Calculations on a sheet of Pt3TeS5 with SG4 (remark: doubtful) yield an ionization potential (IP) of 5.2 eV.
With HSEsol, we obtain for a GaAl4AsSb4(100) slab (Imm2, #44) (8.6 Å thick) an ionization potential (IP) of 5.4 eV.
Calculations on a SrScCuTe3(010) slab (P2_1/m, #11) (6.3 Å thick) with r2SCAN+rVV10 yield an ionization potential (IP) of 4.4 eV.
Calculations on a V(Se)^× center (next to 3 In and 3 Sb) in a sheet of InSbSe3 (calculated in a cell of 20 atoms) with LDA yield an ionization potential (IP) of 5.4 eV.